the reaction Rh(CH2CHCH2)(CO)2* → Rh(CH2CHCH2)(CO)* + CO* on Rh(211) precovered with 7.5 CO per nm², 1.07 nm² cell
functional: r²SCAN+rVV10//rev-vdW-DF2
remark: the same calculation in rev-vdW-DF2 missed its lab check on clean surfaces' barriers; the slab's lower magnetic state isn't used
transition-state energy referenced to the vapor-phase reactant: -2.83 eV

Ge-Si bond breaking by OH⁻(aq) in SiGe modeled as a GeH2F-SiH3 cluster, 3 further explicit waters, etchant at 1 mol/L, associative path
functional: r²SCAN-D4/SMD//B3LYP-D4
remark: this method missed its lab check; no saddle was found, so a constrained structure stands in for it; in ωB97M-V/SMD it lies below a neighboring minimum, so is no barrier from that side
ΔG_TS1 relative to the sum of the isolated reactants (Ge–O bond making, T = 25 °C): 28.2 kJ/mol

CuAu-I ordered InGaAs2, (S(As) + Va(Ga)) complex, In and Ga in alternate (001) planes (the real alloy is mostly random), charge -2, Cs symmetry, local vibrational mode: the highest of 2, mainly a stretch of Ga-S
functional: DFT-r2SCAN
isotopic shift of the harmonic frequency on replacing the defect's ³²S with ³⁴S: -6.6 cm^-1

(100) silicon with a 2×1 dimer reconstruction and every dimer atom singly H-terminated, etch step (*Si)2(*SiH)Si• + HBr(g) → (*Si)2(*SiH)SiBr + H(g) (the dangling bond taking Br from HBr), 1.18 nm² cell
functional: r²SCAN+rVV10
outward dipole moment of the cell at the TS relative to the unreacted surface: -0.18 e Å
Hirshfeld charge on the reacting Si atom at the transition state: 0.07 e
Hirshfeld charge on the reacting Br atom at the transition state: -0.08 e
Hirshfeld charge on the reacting H atom at the transition state: -0.02 e
outward dipole difference per cell, μ_final − μ_initial, between the surfaces after and before the step, with any gaseous product desorbed: -0.12 e Å

HfO2 in Pca21, C on O's site, on the O site with 4 Hf neighbours at a mean 2.18 Å, net spin 0 μB at charge +4 and 1 μB at charge +3, in a metastable form at charge +4
functional: DD-r²SCAN
remark: it has rearranged away from the named sites; such barriers missed their lab check, and real ones can be far lower
Marcus barrier for electron capture in charge state +4: 1.04 eV
hole capture barrier Eb (classical, CCD, initial charge state q = +3): 0.27 eV
Marcus-theory energy barrier to hole capture, initial charge +3: 0.21 eV

OH-terminated α-Al2O3(0001) with 15.3 bridging OH nm⁻², band of the Mo-O stretch of O bonded to Al and Mo (one mode per cell) at the reacting site before the step O-MoCl4* + H2O → O-MoCl3(OH)* + HCl (earlier: MoCl5 binds at O-H and loses Cl as HCl), 1.4 nm² cell
functional: DFT-PBEsol
remark: such values missed their lab check in r2SCAN+rVV10
ω_harm: 912 cm^-1

(0001) surface of ruthenium with every fcc hollow occupied by one hydrogen atom, N atom (in C16H40N4Ta, which has no bond to the surface; bonded to C and Ta) of reacted Ta(NtBu)(NEt2)3 (turned into C16H40N4Ta (with H from the slab, with no bond to the surface)), coverage 0.63 per nm²
functional: PBEsol ΔSCF on r²SCAN+rVV10 geometries
remark: its lab check passed, but had no case like this; other products may be lower; the hole is probably overscreened in this small cell; a charge-transfer final state, so the main line may lie higher
N 1s binding energy (referenced to the Fermi level, calibrated to one measured line): 398.08 eV

alpha-quartz GeO2 in P3121, N on O's site next to interstitial H, charge +1, spin 1/2, about C1 symmetry, nucleus: Ge with 3 O at 1.71 to 1.73 Å and 1 N at 1.91 Å, 1.91 Å from the atom with the most spin, mean of 2 alike
functional: DD-PBE0 on HSE06 geometries
nuclear quadrupole coupling constant CQ of ⁷³Ge: -45.7 MHz
Voronoi atomic spin population ρ: -0.007 electrons

MoTe2 (2H polytype, P63/mmc) containing 5.4×10²⁰ Hf atoms per cm³ on 4.17% of its Mo lattice sites, bulk layered crystal, periodic array of neutral dopants, at the undoped r2SCAN+rVV10 lattice, site symmetry mm2, no spin-orbit coupling
functional: r²SCAN on r²SCAN+rVV10 geometries
remark: not checked against measurements; another form is close in energy, and other methods may prefer it; its carriers are neither clearly free nor bound
net magnetic moment per dopant: 1.98 μ_B
μ(Hf): 0.09 μ_B
magnetic moment on the ligands of Hf: -0.04 μ_B

CH3CHCHC(CH3)O adsorbate on Al/Cu-terminated η2-CuAl(001) slab (axes b < c < a)
functional: r²SCAN+rVV10//rev-vdW-DF2
remark: the same calculation in rev-vdW-DF2 missed its lab check on binding energies
harmonic ΔG_ads at 200 °C, 10 Pa: -1.52 eV
harmonic ΔG_ads at 300 °C, 10 Pa: -1.22 eV
harmonic ΔG_ads at 400 °C, 10 Pa: -0.92 eV

OH on GaN(10-10) with every surface Ga bonded to one F and every surface N bonded to one H, coverage 1.01 per nm², intact
functional: rev-vdW-DF2//r²SCAN+rVV10
remark: not checked against measurements; a bond of the surface opens
adsorption energy (negative if bound): -0.81 eV

amorphous In-Zn-O with In:Zn = 2:1, O atom (bonded to 2 In and 2 Zn; 2.13 Å from the defect) at interstitial H (charge +1; as a hydroxyl; nearest metals Zn at 2.4 Å, In at 2.6 Å, Zn at 2.8 Å, In at 2.9 Å and In at 2.9 Å)
functional: HSE06 on r²SCAN geometries
remark: such values missed their lab check; a learned potential made the glass
¹⁷O C_Q: 3.84 MHz